Computed values

Ga$_{2}$GeO$_{5}$ (space group Pnnm) / DFT-r2SCAN / average volume per atom: 12.3 Å^3/atom
C26H26O2N10S14 (space group P-1) / HSE06+D3 / calculated VBM–CBM gap: 1.39 eV
ZnSnO (space group Pm) / r2SCAN+rVV10 / magnetic moment per atom: 0.00 μB/atom
Hg$_{2}$MnF$_{6}$ (space group P2$_{1}$/c) / r2SCAN+U+rVV10 / calculated VBM–CBM gap: 0.60 eV